Calculated properties

Ir(111) (clean surface), surface Ir atom (bonded to 9 Ir, and to S of the adsorbate; 0.2 Å above the adsorbate-free surface's top heavy atom) beside intact adsorbed SF4, θ = 0.98 nm⁻² by RPBE ΔSCF on r2SCAN+rVV10 geometries (remark: its lab check passed, but had no case like this; at best metastable, as a reacted form is lower) => core-level Ir 4f7/2 binding energy (from the Fermi level, calibrated to one measured line) 60.78 eV, core-level Ir 4f7/2 binding-energy shift (relative to the substrate's own line) -0.03 eV